Simulation summary

[PBEsol on r²SCAN+rVV10 geometries] isolated slab with 8 metal-atom layers built from bulk P42/nmc Hf0.5Zr0.5O2 in the (112) orientation, indices in the a, b, c = 3.6, 3.6, 5.2 Å setting, Hf/Zr alternating plane by plane, after adsorption of 1 HCl per side per 37 Å² cell (remark: not checked against measurements; it may have no barrier to the lower form; only metastable): surface energy (mean of both faces, relative to the crystal and free HCl at 0 K) = 0.55 J/m2, energy relative to the bulk monoclinic (P21/c) phase and free HCl at 0 K = 265.0 meV per cation